DFT results

Task: estimate the DD-PBE0 on r2SCAN geometries result for interstitially incorporated Ru in amorphous GeO2 (charge +1, mean over cells) (remark: not checked against measurements; a learned potential made the glass; an electronic state is unsure).
Answer: overall barrier to travel 10 Å from the most stable position 2.22 eV

Task: estimate the r2SCAN meta-GGA result for interstitially incorporated Zr in amorphous Si3N4 (charge 0, mean over cells) (remark: not checked against measurements; a learned potential made the glass; an electronic state is unsure; the guest binds to a flaw of the glass in some cells; a lower path may be missing).
Answer: overall barrier to travel 10 Å from the most stable position 5.41 eV